- Mg2TiSnO6 (R3): MACE-MPA-0+D3(BJ) (machine-learned potential) volume 11.0 Å³/atom